Within r²SCAN, a largely disordered Zn₃Hf gate electrode on HfO₂, with 2 O/nm² at the interface (remark: a learned potential made the glass) is found to have a work function of the metal surface exposed by separating the interface of 4.485 eV and a W_sep (unrelaxed) of 3.063 J/m².

Within r²SCAN, a PtV gate electrode on HfSiO₄ (remark: a learned potential made the glass) is found to have a work function of the metal surface exposed by separating the interface of 4.348 eV and a W_sep (unrelaxed) of 1.391 J/m².

a largely disordered Re₃Y gate electrode on HfO₂, with 2 O/nm² at the interface was studied in r²SCAN (remark: a learned potential made the glass), where its work function of the metal surface exposed by separating the interface equals 3.262 eV and its W_sep (unrelaxed) equals 3.826 J/m².

Within r²SCAN, a NbW gate electrode on HfO₂ (remark: a learned potential made the glass) is found to have a work function of the metal surface exposed by separating the interface of 3.758 eV and a W_sep (unrelaxed) of 2.855 J/m².

crystalline NbC on amorphous HfO2 was studied in r²SCAN (remark: a learned potential made the glass), where its work function of the metal surface exposed by separating the interface equals 3.651 eV and its W_sep (unrelaxed) equals 1.496 J/m².

NiSc on amorphous HfSiO4 was studied in r²SCAN (remark: a learned potential made the glass), where its work function of the metal surface exposed by separating the interface equals 2.979 eV and its W_sep (unrelaxed) equals 2.364 J/m².

a Re₃Y gate electrode on HfO₂ was studied in r²SCAN (remark: a learned potential made the glass), where its work function of the metal surface exposed by separating the interface equals 3.006 eV and its W_sep (unrelaxed) equals 3.345 J/m².

Within r²SCAN, crystalline Nb3W on amorphous HfSiO4 with 7 O/nm² between them (remark: a learned potential made the glass) is found to have a work function of the metal surface exposed by separating the interface of 4.978 eV and a W_sep (unrelaxed) of 1.815 J/m².

Within r²SCAN, a largely disordered Be₃W gate electrode on ZrO₂ (remark: a learned potential made the glass) is found to have a work function of the metal surface exposed by separating the interface of 4.289 eV and a W_sep (unrelaxed) of 3.529 J/m².

Within r²SCAN, crystalline V3ZrN4 on amorphous HfO2 with 7 O/nm² between them (remark: a learned potential made the glass) is found to have a work function of the metal surface exposed by separating the interface of 5.529 eV.

Within r²SCAN, a crystalline Mo₃VN₄ gate electrode on ZrO₂, with 7 O/nm² at the interface (remark: a learned potential made the glass) is found to have a work function of the metal surface exposed by separating the interface of 5.318 eV.

a largely disordered CrSr gate electrode on ZrO₂, with 2 O/nm² at the interface was studied in r²SCAN (remark: a learned potential made the glass), where its work function of the metal surface exposed by separating the interface equals 2.893 eV and its W_sep (unrelaxed) equals 3.462 J/m².